At the HSE06 level, monoclinic SnGeSe3 (space group P2_1/c) shows a calculated E_gap of 1.50 eV.
According to MS-PBEl, tetragonal InAlP2 (space group I-42d) (+3% biaxial strain in (001), no Poisson relaxation) has a ΔE vs. the undeformed cell of 19.59 meV per atom and an average in-plane stress (tensile positive) of 4.458 GPa.
According to r2SCAN, Hf6CdAg5 (space group Cmm2) has a lowest q = 0 optical phonon frequency ν_opt (minus sign if imaginary) of 51.97 cm-1.
According to MACE-MPA-0 (machine-learned potential), YNi3Au2 (space group P6/mmm) has a stiffness matrix element C44 of 50.91 GPa, a Poisson's ratio (Hill) of 0.311, a speed of sound (longitudinal, polycrystalline) of 4.439 km s⁻¹, a polycrystalline transverse sound velocity of 2.326 km s⁻¹ and a θ_D from elastic constants of 304.5 K.
According to PBEsol, trigonal Hg6SSeTe4 (space group P3m1) (in the Cd6SSeTe4 lattice) has a calculated E_gap of 0.00 eV.
At the MACE-MPA-0 (machine-learned potential) level, orthorhombic CdPbGeO4 (space group Pmc2_1) (+0.8% (100) biaxial strain) shows a lowest q = 0 optical phonon frequency ν_opt (minus sign if imaginary) of 26.78 cm-1.
According to PBEsol on HSE06 bands + spin-orbit coupling, cubic OsGe (space group P2_13) has a direction-averaged hole drift mobility at 300 K of 81.53 cm2/V·s.
According to LDA, tetragonal SrMgSn3 (space group I-4m2) has a volume per atom of 27.9 Å³/atom.
According to r2SCAN+rVV10, monoclinic Ge3S5Se (space group Cm) (+1% (001) biaxial strain) has a ΔE vs. the undeformed cell of 1.109 meV per atom and an average in-plane stress (tensile positive) of 0.857 GPa.
At the r2SCAN level, K2TaNbO6 (space group Imm2) (+1% biaxial strain in the (010) plane) shows a maximum first-shell bond length around oxygen of 2.175 angstrom and an ε_⊥ (normal to the (010) plane) of -0.488 %.
According to HSE06, Nb8Ni3Ru (space group C2/m) has a volume per atom of 15.6 Å³/atom.
At the PBEsol level, rock-salt stannous telluride (+3% [110] uniaxial strain) shows a ΔE vs. the undeformed cell of 4.519 meV per atom and a tension-positive uniaxial stress of 1.646 GPa.
According to vdW-DF3-opt2, BaNa2Mg (space group Fm-3m) (on the lattice of BaCa2Mg) has a calculated E_gap of 0.00 eV.
At the PBEsol level, rhombohedral Si5CGe4 (space group R3m) ([0001] axis strained by -3%, remaining dimensions unchanged) (remark: without LO-TO splitting) shows a highest-frequency Γ mode without LO–TO splitting of 761 cm-1.
According to HSE06, orthorhombic Sn2STe (space group Pmn2_1) has a calculated E_gap of 0.79 eV.
At the PBEsol level, orthorhombic Ag4Al (space group Immm) (at p = 15 GPa) (remark: without LO-TO splitting) shows a highest-frequency Γ mode without LO–TO splitting of 277 cm-1.
According to LDA, tetragonal Cs2GeCl2Br2 (space group I4/mmm) has a directionally averaged hole effective mass (harmonic mean) of 0.264 mₑ.
According to HSE06, trigonal MgHg3Te4 (space group P3m1) has a volume per atom of 35.0 Å³/atom.
At the SevenNet-l3i5 (machine-learned potential) level, trigonal VMo2SiC4 (space group P3m1) (remark: doubtful: it relaxed to a cell whose proportions differ from the given one's by over 8%; without LO-TO splitting) shows a highest-frequency Γ mode without LO–TO splitting of 836 cm-1.
At the r2SCAN level, cubic Sc4Pd3PtBi4 (space group P-43m) shows a ΔH_f of -0.96 eV atom⁻¹.
At the PET-OMAD-S (machine-learned potential) level, monoclinic In3GaAsPSb2 (space group Cm) (-1.5% biaxial strain in (001), no Poisson relaxation) shows a ΔE vs. the undeformed cell of 4.914 meV per atom and an average in-plane stress (tensile positive) of -1.882 GPa.
According to r2SCAN, orthorhombic Au5Cu (space group Pmmm) has an electron-phonon resistivity at 300 K of 3.3 μΩ cm.
According to RPA@r2SCAN, Hg2B (space group P-3m1) (remark: doubtful: it includes the strain energy of another functional's geometry) has a ΔH_f of 0.39 eV atom⁻¹.
According to PET-MAD-S 1.6 (machine-learned potential), Cu2HfP2 (space group P-3m1) (at 4 GPa) has a lowest q = 0 optical phonon frequency ν_opt (minus sign if imaginary) of 111.6 cm-1.